Computed values

With HSE06, we obtain for V3HfSi2C6 in P3m1, trigonal a theoretical band gap of 0.00 eV.